K4(O2)F6 (space group P-1, No. 2); r2SCAN; electron density of states mass: 16 m_e; effective density of conduction states at 300 K: 1.6e+21 per cm³; distance to the next conduction band: 0.58 eV; hole mass: 18 m_e; hole density of states mass: 25 m_e; effective density of valence states at 300 K: 3.1e+21 per cm³
RbInIBr (space group P4/mmm, No. 123); r²SCAN+rVV10; electron density of states mass: 0.68 m_e; effective density of conduction states at 300 K: 1.4e+19 per cm³; distance to the next conduction band: 0.62 eV; hole mass: 0.34 m_e; hole density of states mass: 0.59 m_e; effective density of valence states at 300 K: 1.1e+19 per cm³
CrVO3 (space group R3c, No. 161); r²SCAN+U; electron density of states mass: 20 m_e; effective density of conduction states at 300 K: 2.2e+21 per cm³; distance to the next conduction band of its spin: 0.67 eV; hole mass: 6.7 m_e; hole density of states mass: 17 m_e; effective density of valence states at 300 K: 1.8e+21 per cm³
Y7O6F9 (space group C2, No. 5); r2SCAN; electron density of states mass: 1.6 m_e; effective density of conduction states at 300 K: 5.3e+19 per cm³; distance to the next conduction band: 0.00 eV; hole mass: 2.2 m_e; hole density of states mass: 3.6 m_e; effective density of valence states at 300 K: 1.7e+20 per cm³
Na3Nd2TbSe6 (space group C2/m, No. 12); r²SCAN+rVV10; electron density of states mass: 1.3 m_e; effective density of conduction states at 300 K: 3.5e+19 per cm³; distance to the next conduction band: 0.37 eV; hole mass: 1.1 m_e; hole density of states mass: 2.4 m_e; effective density of valence states at 300 K: 9.4e+19 per cm³
Rb2RuTe3O12 (space group R-3m, No. 166); r2SCAN; electron density of states mass: 7.4 m_e; effective density of conduction states at 300 K: 5e+20 per cm³; distance to the next conduction band of its spin: 0.00 eV; hole mass: 8.0 m_e; hole density of states mass: 10 m_e; effective density of valence states at 300 K: 8.4e+20 per cm³
Sr2MnTaO6 (space group C2/m, No. 12); r²SCAN+U; electron density of states mass: 2.3 m_e; effective density of conduction states at 300 K: 8.9e+19 per cm³; distance to the next conduction band of its spin: 1.40 eV; hole mass: 0.80 m_e; hole density of states mass: 1.8 m_e; effective density of valence states at 300 K: 6.3e+19 per cm³
RbHgIrF6 (space group P312, No. 149); r2SCAN; electron density of states mass: 1.2 m_e; effective density of conduction states at 300 K: 3.2e+19 per cm³; distance to the next conduction band: 2.19 eV; hole mass: 40 m_e; hole density of states mass: 36 m_e; effective density of valence states at 300 K: 5.5e+21 per cm³
EuY2TaO7 (space group Cmcm); r2SCAN; electron density of states mass: 11 m_e; effective density of conduction states at 300 K: 9e+20 per cm³; distance to the next conduction band of its spin: 0.00 eV; distance to the conduction bottom of the other spin: 3.10 eV; hole mass: 2.8 m_e; hole density of states mass: 1.7 m_e
BaOs2O8 (space group C2/m); r²SCAN+rVV10; electron density of states mass: 2.7 m_e; effective density of conduction states at 300 K: 1.1e+20 per cm³; distance to the next conduction band of its spin: 0.30 eV; hole mass: 7.5 m_e; hole density of states mass: 14 m_e; effective density of valence states at 300 K: 1.4e+21 per cm³
K2Al2Sb2O7 (space group P-3m1, No. 164); r2SCAN; electron density of states mass: 1.1 m_e; effective density of conduction states at 300 K: 3.1e+19 per cm³; distance to the next conduction band: 1.35 eV; hole mass: 3.2 m_e; hole density of states mass: 7.1 m_e; effective density of valence states at 300 K: 4.8e+20 per cm³
BaVO3(IO3) (space group P1, No. 1); r2SCAN; electron density of states mass: 4.5 m_e; effective density of conduction states at 300 K: 2.4e+20 per cm³; distance to the next conduction band: 0.61 eV; hole mass: 4.3 m_e; hole density of states mass: 9.2 m_e; effective density of valence states at 300 K: 7e+20 per cm³
Ra2Mn2OSe2F2 (space group I4/mmm, No. 139); r2SCAN; electron density of states mass: 0.94 m_e; effective density of conduction states at 300 K: 2.3e+19 per cm³; distance to the next conduction band of its spin: 0.77 eV; hole mass: 1.9 m_e; hole density of states mass: 3.7 m_e; effective density of valence states at 300 K: 1.8e+20 per cm³
Ag2ScGaSe4 (space group I-4, No. 82); r²SCAN+rVV10; electron density of states mass: 1.0 m_e; effective density of conduction states at 300 K: 2.6e+19 per cm³; distance to the next conduction band: 0.62 eV; hole mass: 3.3 m_e; hole density of states mass: 6.9 m_e; effective density of valence states at 300 K: 4.5e+20 per cm³
TlTbCdCl6 (space group P-31c, No. 163); r²SCAN+rVV10; electron density of states mass: 0.80 m_e; effective density of conduction states at 300 K: 1.8e+19 per cm³; distance to the next conduction band: 0.08 eV; hole mass: 1.4 m_e; hole density of states mass: 2.2 m_e; effective density of valence states at 300 K: 8.2e+19 per cm³
CsRbKH3 (space group P21/m, No. 11); r²SCAN+rVV10; electron density of states mass: 0.59 m_e; effective density of conduction states at 300 K: 1.1e+19 per cm³; distance to the next conduction band: 0.08 eV; hole mass: 1.7 m_e; hole density of states mass: 2.3 m_e; effective density of valence states at 300 K: 8.8e+19 per cm³